According to DFT (r2SCAN), the CsMgCl₃·6H₂O (001) surface (C2/c, #15) (a half layer of CsCl₂ termination above H, from the bulk band edges) has an IP of 6.93 eV.

At the r2SCAN+rVV10 level, the (103) surface of Sb4Se3S3 (P21/m) (ending in Se over S (out of SbS2), SbSe, 2 Sb, SbS (out of SbS2) and Se, from the bulk band edges) shows an IP of 5.56 eV.

According to hybrid DFT (HSE06), the SmCsS₂ (101̄1) surface (R3̄m, #166) (a half layer of Cs termination above S, from the bulk band edges) (remark: 4f levels left out) has an IP of 4.67 eV.

According to DFT (r2SCAN), the AlInCu₂Se₄ (101) surface (I4̄, #82) (Cu termination above Se, from the bulk band edges) has an IP of 5.18 eV.

According to DFT (r2SCAN), the (100) surface of TaPtAl (F-43m) (ending in TaAl over Pt, from the bulk band edges) has an IP of 4.80 eV.

At the r2SCAN+rVV10 level, the BiSbTe₃ (102̄) surface (P2₁/m, #11) (Te termination above BiTe, Sb and Te, from the bulk band edges) shows an IP of 5.17 eV.

At the r2SCAN+rVV10 level, the (110) surface of Cu2Al2Te3Se (C2) (ending in Cu over Te and Cu, from the bulk band edges) shows an IP of 4.95 eV.

At the hybrid DFT (HSE06) level, the BaNO₃Cl (101) surface (Pnma, #62) (3 O termination above Ba, from the bulk band edges) shows an IP of 7.60 eV.

According to DFT (r2SCAN), the AlAgSeS (110) surface (I2₁2₁2₁, #24) (S termination above AgAl, from the bulk band edges) has an IP of 6.15 eV.

According to DFT (r2SCAN), the NbCrGaO₆ (100) surface (P4₂nm, #102) (3 O termination above GaCrNb, from the bulk band edges) has an IP of 6.93 eV.

At the DFT (r2SCAN) level, the c-boron nitride (110) surface (a half layer of BN termination above BN, from the bulk band edges) shows an IP of 6.62 eV.

According to DFT (r2SCAN), the AgCaGe₂O₆ (010) surface (C2/c, #15) (2 O termination above Ag, from the bulk band edges) has an IP of 6.63 eV.

According to r2SCAN+U, the Co₄B₆O₁₃ (110) surface (I4̄3m, #217) (a half layer of B termination above 2 O, from the bulk band edges) has an IP of 7.26 eV.

At the hybrid DFT (HSE06) level, the half-Heusler RhTiSb (100) surface (a half layer of Rh termination above TiSb, from the bulk band edges) shows an IP of 4.53 eV.

According to r2SCAN+rVV10, the Ba₃SiO (011) surface (Imma, #74) (a half layer of Ba termination above O, from the bulk band edges) has an IP of 2.10 eV.

According to hybrid DFT (HSE06), the ordered Sc₀.₅Al₀.₅N (100) surface (Pmc2₁, #26) (AlN termination above ScN, from the bulk band edges) has an IP of 6.79 eV.